DFT results

We ran HSE06 on a (001)-oriented surface of monoclinic Mo8Ta3 [C2/m] (11.9 Å thick film) (remark: doubtful: it includes the strain energy of another functional's geometry) and found that its surface energy σ is 3.57 J m⁻².

We ran r2SCAN on a (001)-oriented surface of monoclinic Al2Zn2Au5 [C2/m] (5.2 Å thick film) and found that its surface energy σ is 0.63 J m⁻².

We ran r2SCAN on a (11-20)-oriented surface of trigonal VCrCsCl6 [P312] (9.3 Å thick film) and found that its surface energy σ is 0.31 J m⁻².

We ran r2SCAN on a (110)-oriented surface of tetragonal ordered MgZr0.5Ti0.5 [P4mm] (6.3 Å thick film) and found that its surface energy σ is 1.38 J m⁻².

We ran PBEsol on a (001)-oriented surface of orthorhombic PtLu2 [Pnma] (12.7 Å thick film) and found that its surface energy σ is 1.24 J m⁻².

When a (0001)-oriented surface of trigonal tin ditelluride [P-3m1] (17.1 Å thick film) is calculated with MS-PBEl (remark: doubtful: it includes the strain energy of another functional's geometry), the surface energy σ is 0.03 J m⁻².

We ran BEEF-vdW on a (100)-oriented surface of tetragonal Cu4As [I4/m] (8.7 Å thick film) (remark: doubtful: it includes the strain energy of another functional's geometry) and found that its surface energy σ is 0.94 J m⁻².

We ran PBEsol on a (001)-oriented surface of beta-SnLi [I4_1/amd] (4.3 Å thick film) and found that its surface energy σ is 0.56 J m⁻².